| formula | space group | theory | energy of formation [eV per atom] |
|---|---|---|---|
| Ir3Sn7 | Im-3m | LDA | -0.29 |
| Sc4Hf3N8 | R-3m | r²SCAN | -1.91 |